We ran r²SCAN+rVV10, quasi-harmonic to first order on Ag$_2$Sc$_3$AsTe$_4$ in R$\bar{3}$m, No. 166 and found that its thermodynamic Gruneisen parameter γ$_{th}$ at T = 300 K from the r2SCAN meta-GGA is 2.08.
We ran r²SCAN, quasi-harmonic to first order on YCoC in P4/mmm, No. 123 and found that its thermodynamic Gruneisen parameter γ$_{th}$ at T = 300 K from the r2SCAN meta-GGA is 1.00 and its isochoric temperature derivative of pressure at 300 K from r2SCAN is 2.19 MPa/K.
We ran r²SCAN, quasi-harmonic to first order on TaCu3 in P4/nmm and found that its thermodynamic Gruneisen parameter γ$_{th}$ at T = 300 K from the r2SCAN meta-GGA is 1.91 and its isochoric temperature derivative of pressure at 300 K from r2SCAN is 5.74 MPa/K.